compound & method & remark & calculated insulator bandgap E$_g$ [eV] \\
\hline
amorphous TiO$_2$/GaN interface & dielectric-dependent PBE0 & a learned potential made the glass & 4.66 \\
amorphous Al$_{0.7}$Si$_{0.3}$O$_{0.37}$N$_{0.86}$/4H-SiC interface & dielectric-dependent PBE0 & a learned potential made the glass & 4.81 \\
amorphous AlLaO$_3$/GaN interface & dielectric-dependent PBE0 & a learned potential made the glass & 6.15 \\
amorphous Al0.5La0.5O1.09N0.27 on 4H-SiC & dielectric-dependent PBE0 & a learned potential made the glass & 4.51 \\
amorphous Al$_{0.9}$Si$_{0.1}$N$_{1.03}$/4H-SiC interface & dielectric-dependent PBE0 & a learned potential made the glass & 3.73 \\
amorphous Si0.6Y0.4O1.1N0.47 on 4H-SiC & dielectric-dependent PBE0 & a learned potential made the glass & 5.73 \\
amorphous Si$_{0.6}$Sr$_{0.4}$O$_{1.6}$/GaN interface & dielectric-dependent PBE0 & a learned potential made the glass & 7.72 \\
amorphous Si0.9B0.1O1.95 on GaN & dielectric-dependent PBE0 & a learned potential made the glass & 10.0 \\
amorphous AlBO$_3$/GaN interface & dielectric-dependent PBE0 & a learned potential made the glass & 8.48 \\